1. NiGe4 in P4/nbm: r2SCAN (remark: doubtful) atomic volume 17.1 Å³/atom
2. Pd5La2P2 in P4/mmm: HISS DOS within ~0.4 eV of EF 0.178 states/eV per atom
3. ZrY2As3(110) surface in I4/mmm, 11.2 Å film: PBEsol DOS within ~0.2 eV of EF 0.277 states/eV per atom
4. Y4N2Te3 in C2/m: PET-MAD-S 1.6 (machine-learned potential) K0 56 GPa
5. Cr2NbSe6 in C2/m: rVV10 DOS within ~0.2 eV of EF 0.416 states/eV per atom, spin polarization near the Fermi level 47.44 %, polycrystalline shear modulus in the Voigt-Reuss-Hill approximation 23.49 GPa, aggregate Young's modulus Y (VRH) 59.55 GPa, maximum site-projected spin moment 2.592 μB, Poisson's ratio (Hill) 0.267
6. SnSi2GeSe8 in C2: PBEsol formation enthalpy -0.33 eV/atom
7. FeNb2S6 in C2/m, sheet, 1 layer: HSE06 calculated energy gap 0.00 eV
8. Ni2Pr2O3N in Fmmm: PBEsol+DMFT largest long-lived d-shell local moment in the paramagnetic state 0.314 μB, largest instantaneous d-electron local moment 1.042 μB, effective mass enhancement 1.931